DFT results

HISS gives La$_2$SnPbO$_2$ (No. 99) an excess enthalpy over a mechanical mixture of P4/nmm LaSnO and P4/nmm LaPbO of 2.726 meV atom⁻¹.